compound  space group  system  method  remark  result
methyl-terminated OSG (SiCOH) with Me/Si ≈ 0.67 (Si27C18O45H54 cell)  -  one N2 molecule, at one cell's lowest site, centred 3.12 Å from the nearest atom of the undisturbed glass, closest contact N to H 2.66 Å  r²SCAN on r²SCAN+rVV10 geometries  not checked against measurements; the glass is a bond-switching model  insertion energy (from the gas phase, negative when bound) -0.07 eV
dissociation of adsorbed N2H4 into 2 adsorbed NH2 on Rh(111)  -  -  rev-vdW-DF2  -  d(N–N) at the saddle point for the bond being cleaved 2.05 angstrom; magnitude of the imaginary frequency at the transition state in the rigid-slab approximation 218 cm^-1; net Bader charge of the adsorbate at the transition state -0.09 e; ZPE correction to E_a,fwd -0.12 eV
α-Ga2O3  R-3c  phosphorus dopant on an oxygen site, charge -1, no free-carrier scattering, averaged over directions  HSE06 (partly with r²SCAN force constants) + T-matrix and Boltzmann transport  the same calculation in r2SCAN missed its lab check on dopants that give free carriers; the defect's scattering is probably a little low  concentration of defects at which the phonon thermal conductivity at 300 K falls by 10% 3.2e+19 cm⁻³; concentration of defects at which the phonon thermal conductivity at 300 K falls by 50% 6e+20 cm⁻³
monoclinic (P21/c) HfO2 with Al on 6.25% of the cation sites and compensating vacancies on 1.56% of the O sites  -  clamped to the polar phase's (111) plane at +1% biaxial strain, in its own lowest orientation, one quasi-random Hf30Al2O63 cell  HSE06 on r²SCAN+rVV10 geometries  not checked against measurements; the monoclinic phase is strongly distorted  energy relative to the polar orthorhombic Pca2_1 film -4.3 meV per formula unit